| Compound | Space group | System | Functional | Result | observed |
|---|---|---|---|---|---|
| orthorhombic As4 In5 P1 | Imm2 | - | DFT (PBEsol) | lowest optical phonon at the zone centre (negative if imaginary) 42.78 cm⁻¹; mean lattice thermal conductivity at 300 K 20.59 W/(m K); mean lattice thermal conductivity at 300 K with a single isotope of each element 20.62 W/(m K) | InAs0.8P0.2 (alloy, F-43m): thermal conductivity = 0.15 W/(cm K) (polycrystal, 300 K, melt-grown) |
| cubic Cu4 Pt1 Ti1 | F-43m | shear strain of +3% between the [110] and [001] directions | EAM (force field) | lowest optical phonon at the zone centre (negative if imaginary) 40.06 cm⁻¹ | - |
| trigonal Ag1 Y3 Zn2 | P-3m1 | - | DFT (PBEsol) | lowest optical phonon at the zone centre (negative if imaginary) 60.95 cm⁻¹; resistivity from phonons at 300 K (in the basal plane) 55.08 μΩ cm; resistivity from phonons at 300 K (along c) 80.88 μΩ cm; electron-phonon coupling constant λ 0.504; electrons' mean free path at 300 K 3.019 nm | - |
| ilmenite CdSnO3 | R-3 | +2.4% biaxial strain in the (10-10) plane, other dimensions held | DFT (r2SCAN) | lowest optical phonon at the zone centre (negative if imaginary) 95.20 cm⁻¹; mean electronic relative permittivity 4.471; long-wavelength refractive index (mean over directions) 2.115 | - |
| monoclinic Sn5 Sr1 Te6 | C2/m | - | PET-OMat-S (machine-learned potential) | lowest optical phonon at the zone centre (negative if imaginary) -34.63 cm⁻¹ | - |
| tetragonal Au1 Ge2 La1 Mg1 | I-4m2 | - | DFT (PBEsol) | lowest optical phonon at the zone centre (negative if imaginary) 44.53 cm⁻¹; resistivity from phonons at 300 K (in the basal plane) 92.22 μΩ cm; resistivity from phonons at 300 K (along c) 40.23 μΩ cm; electron-phonon coupling constant λ 1.086; electrons' mean free path at 300 K 3.015 nm | - |
| tetragonal Be1 Hg2 Mg1 Te4 | I-42m | - | DFT (PBEsol) | lowest optical phonon at the zone centre (negative if imaginary) 30.94 cm⁻¹ | - |
| trigonal Ag2 Ga1 O4 Sb1 | P-3m1 | - | DFT (r2SCAN) | lowest optical phonon at the zone centre (negative if imaginary) -56.44 cm⁻¹ | - |